When the Mo-H pair (Mo on Ru's site and interstitial H) in hexagonal Ru [P6_3/mmc] (96-site supercell) is calculated with r²SCAN (remark: not checked against measurements; only an order of magnitude, with no vibrational entropy), the common logarithm of the equilibrium pair formation constant at 100 °C (pairs over the product of unbound solutes, each normalised per host atom, at infinite dilution) is 1.7 and the common logarithm of the equilibrium pair formation constant at 400 °C (pairs over the product of unbound solutes, each normalised per host atom, at infinite dilution) is 1.6.

When *CH2NC → *CH2 + *CN on the Si-terminated (110) facet of Mo5Si3 is calculated with rev-vdW-DF2 (remark: not checked against measurements), the reaction energy at infinite separation of the adsorbed species is -0.47 eV.

When Cl at the Σ5 (310)[001] symmetric tilt boundary in body-centred cubic W (substituting for W, 1.26 solute atoms per nm²) is calculated with r2SCAN + Landauer transport (remark: this method missed its lab check on pure metals' clean boundaries; may not be converged), the solute-induced increase in specific grain boundary resistance is 0.24 fΩ m², the resistance-area product is 1.37 fΩ m², the average electron reflection coefficient is 54.5 % and the Landauer conductance per unit area is 0.3962 ×10¹⁵ S/m².

We ran r2SCAN+rVV10 on a short-circuited TiN(111)/Hf0.5Zr0.5O2(001)/TiN(111) capacitor with a polar Pca2_1 film and Ti-terminated electrodes (8 cation planes thick, ordered alloy, rock-salt TiN strained to fit the film, abrupt single-domain model, polarization counted from cubic fluorite, with Ta in place of all the outermost cations and 1/2 O added for each outermost cation at its top interface, polarized away from the top interface, at the interface that the polarization points toward) (remark: not checked against measurements; the film became distorted at an interface; the film reconstructed here) and found that its areal density of Zr(film)–Ti(electrode) contacts is 13.9 per nm², its minimum d(Zr–Ti) across the interface (film Zr, electrode Ti) is 2.89 Å and its mean contact distance d(Zr_film–Ti_electrode) is 3.37 Å.

We ran LAK on r2SCAN geometries on a Ga atom (bonded to 4 O; 2.43 Å from the defect) at interstitial H (charge +1; as a hydroxyl; nearest metals Ga at 2.4 Å, Ga at 2.5 Å, Ga at 3.0 Å, Ga at 3.1 Å and Ga at 3.2 Å) in amorphous Ga2O3 (remark: such values missed their lab check; a learned potential made the glass; the sign means little, as η is near 1) and found that its ⁷¹Ga quadrupolar coupling constant C_Q is -16.9 MHz.

When an ordered monolayer of the carboxylic acid C11H5F17O2 (R-COOH → RCOO* + ½ H2, R = 1H,1H,2H,2H-perfluorodecyl) on bare WC(0001), ending in W (2.73 molecules per nm², 1 per cell) is calculated with rev-vdW-DF2 (remark: not checked against measurements), the surface work function prior to functionalisation is 5.11 eV.

When the band of the O-H stretch of hydrogen-bonded OH bonded to three Al (the highest in wavenumber of 3 such; one mode per cell) at the reacting site after the step O-H* + SiMe3(NMe2) → O-SiMe3* + HNMe2 on hydroxylated (1-102) surface of α-Al2O3 at OH coverages of 4.1 nm⁻² (terminal) and 4.1 nm⁻² (bridging) (1.2 nm² cell) is calculated with GGA-PBEsol (remark: the product may have lower forms), the mean internuclear distance r of the bonds taking part in the stretch is 1.040 Å.

We ran HSE06 on r2SCAN geometries on an O atom (bonded to 1 In and 4 Zn; 4.00 Å from the defect) at interstitial H (charge -1; as H on metal; nearest metals In at 1.8 Å, Zn at 1.8 Å, Zn at 2.8 Å, Zn at 2.9 Å and Zn at 3.0 Å) in amorphous indium zinc oxide with an atomic In:Zn ratio of 1:5 (remark: such values missed their lab check; a learned potential made the glass; usually not the lowest form at this charge; the sign means little, as η is near 1) and found that its ¹⁷O QCC (C_Q) is 1.52 MHz.